DFT (r2SCAN) gives Hf-substituted Zn2SnO4 (P4122) (6.25% Sn-site substitution, [Hf] = 7.7×10²⁰ cm⁻³) (periodic array of neutral dopants, at the undoped r2SCAN lattice, site symmetry 2) (remark: not checked against measurements) an average distance from Hf to its nearest neighbors of 2.084 angstrom, a min. NN distance of Hf of 2.010 angstrom, a longest bond length around Hf of 2.161 angstrom, a Hf displacement from the substitutional site of 0.06 angstrom and an average first-nearest-neighbor (1NN) distance at the host site prior to substitution of 2.076 angstrom.